{"compound": "MgRh2Bi4 intermetallic", "space_group": "R-3m", "method": "r2SCAN+rVV10", "imaginary part of the dielectric constant due to interband transitions at 3 eV": 13, "imaginary part of the dielectric constant due to interband transitions at 5 eV": 8.3}
{"compound": "Ca2Mg3Zn intermetallic", "space_group": "R-3m", "method": "DFT-r2SCAN", "imaginary part of the dielectric constant due to interband transitions at 3 eV": 4.5, "imaginary part of the dielectric constant due to interband transitions at 5 eV": 3.1}
{"compound": "barium indium fluoride (BaIn4F12)", "space_group": "Im-3m", "method": "DFT-r2SCAN", "imaginary part of the dielectric constant due to interband transitions at 0.5 eV": 9.5, "imaginary part of the dielectric constant due to interband transitions at 0.75 eV": 2.1, "imaginary part of the dielectric constant due to interband transitions at 1 eV": 0.72, "imaginary part of the dielectric constant due to interband transitions at 1.25 eV": 0.34, "imaginary part of the dielectric constant due to interband transitions at 1.5 eV": 0.18, "imaginary part of the dielectric constant due to interband transitions at 2 eV": 0.07}
{"compound": "gold indium silicide (Au3In2Si)", "space_group": "Cmcm", "method": "DFT-r2SCAN", "imaginary part of the dielectric constant due to interband transitions at 0.5 eV": 124, "imaginary part of the dielectric constant due to interband transitions at 0.75 eV": 71, "imaginary part of the dielectric constant due to interband transitions at 1 eV": 47, "imaginary part of the dielectric constant due to interband transitions at 1.25 eV": 39, "imaginary part of the dielectric constant due to interband transitions at 1.5 eV": 34, "imaginary part of the dielectric constant due to interband transitions at 2 eV": 24}
{"compound": "Y4SeS3", "space_group": "Pm-3m", "method": "DFT-r2SCAN", "imaginary part of the dielectric constant due to interband transitions at 3 eV": 1.2, "imaginary part of the dielectric constant due to interband transitions at 5 eV": 3.3}
{"compound": "Sr2RhSn8 intermetallic", "space_group": "P4/mmm", "method": "DFT-r2SCAN", "imaginary part of the dielectric constant due to interband transitions at 0.5 eV": 117, "imaginary part of the dielectric constant due to interband transitions at 0.75 eV": 103, "imaginary part of the dielectric constant due to interband transitions at 1 eV": 80, "imaginary part of the dielectric constant due to interband transitions at 1.25 eV": 59, "imaginary part of the dielectric constant due to interband transitions at 1.5 eV": 40, "imaginary part of the dielectric constant due to interband transitions at 2 eV": 24}
{"compound": "BaCa3Mg4 intermetallic", "space_group": "P4/mmm", "method": "DFT-r2SCAN", "imaginary part of the dielectric constant due to interband transitions at 3 eV": 5.7, "imaginary part of the dielectric constant due to interband transitions at 5 eV": 2.4}
{"compound": "BaZn2AlSn intermetallic", "space_group": "I4mm", "method": "DFT-r2SCAN", "imaginary part of the dielectric constant due to interband transitions at 0.5 eV": 35, "imaginary part of the dielectric constant due to interband transitions at 0.75 eV": 35, "imaginary part of the dielectric constant due to interband transitions at 1 eV": 18, "imaginary part of the dielectric constant due to interband transitions at 1.25 eV": 15, "imaginary part of the dielectric constant due to interband transitions at 1.5 eV": 18, "imaginary part of the dielectric constant due to interband transitions at 2 eV": 22}